## c-AsB, magnesium interstitial (Mgᵢ), defect charge +2, concentration 1e20 cm⁻³, carrier-phonon scattering not included
PBEsol (partly with r²SCAN force constants) + T-matrix and Boltzmann transport results
remark: the same calculation in r2SCAN missed its lab check on dopants that give free carriers; from a small supercell, whose images affect the defect strongly
reduction in lattice thermal conductivity at 300 K: 87 %
defect-induced thermal resistivity at 300 K: 5.2 m K/kW

## 3C-SiC in F-43m, Bi on Si's site, charge +1, no free-carrier scattering, 1e20 defects/cm³
r²SCAN + T-matrix and Boltzmann transport results
remark: this method missed its lab check on dopants that give free carriers; the defect's scattering is probably a little low
reduction in lattice thermal conductivity at 300 K: 66 %
defect-induced thermal resistivity at 300 K: 3.9 m K/kW

## ZnInGaO4 in R3m, V on Ga's site, ordered model, charge +2, no free-carrier scattering, 1e20 defects/cm³, averaged over directions
HSE06 (partly with r²SCAN force constants) + T-matrix and Boltzmann transport results
remark: the same calculation in r2SCAN missed its lab check on dopants that give free carriers; the defect's scattering is probably a little low; the real, disordered material conducts heat much less well; probably a little high, from the phonon mesh
reduction in lattice thermal conductivity at 300 K: 11 %
defect-induced thermal resistivity at 300 K: 4.7 m K/kW

## wurtzite AlN in P6₃mc, hexagonal, iron interstitial (Feᵢ), q = +2, defect density 1×10²⁰ cm⁻³, without phonon-carrier scattering, orientational average
HSE06 (partly with r²SCAN force constants) + T-matrix and Boltzmann transport results
remark: the same calculation in r2SCAN missed its lab check on dopants that give free carriers; the defect's scattering is probably a little low
reduction in lattice thermal conductivity at 300 K: 50 %
defect-induced thermal resistivity at 300 K: 3.0 m K/kW